Q: What does PET-OMat-S (machine-learned potential) give for CrN₂ [P6₃/mmc, #194]?
A: The enthalpy of formation is -0.39 eV/atom.